| Compound | Method | Remark | Result |
|---|---|---|---|
| interface of LaScO$_{3}$ with PbSnO$_{3}$, pseudomorphic on LaScO$_{3}$(001) | a dielectric-dependent hybrid + SOC | this method failed a lab check: barrier for electrons | electron barrier from the first layer into the second -2.502 eV |
| interface of InP with In$_{0.875}$Ga$_{0.125}$As$_{0.1875}$P$_{0.8125}$, pseudomorphic on InP(001) | HSE06 + SOC | - | electron barrier from the first layer into the second -0.081 eV; hole barrier from the first layer into the second -0.118 eV; calculated first layer's gap 1.384 eV; calculated second layer's gap 1.185 eV |
| interface of AlAs$_{1-x}$Sb$_{x}$ (x = 0.5625) with In$_{0.5}$Al$_{0.5}$As$_{0.875}$Sb$_{0.125}$, pseudomorphic on InAs$_{0.875}$Sb$_{0.125}$(001) | HSE06 + SOC | - | electron barrier from the first layer into the second -0.501 eV; hole barrier from the first layer into the second 0.050 eV; calculated first layer's gap 1.257 eV; calculated second layer's gap 0.805 eV |
| interface of AlAs$_{1-x}$P$_{x}$ (x = 0.0625) with In$_{0.125}$Al$_{0.875}$As$_{0.375}$P$_{0.625}$, pseudomorphic on GaAs(001) | HSE06 + SOC | - | electron barrier from the first layer into the second -0.140 eV; hole barrier from the first layer into the second 0.108 eV; calculated first layer's gap 1.987 eV; calculated second layer's gap 1.955 eV |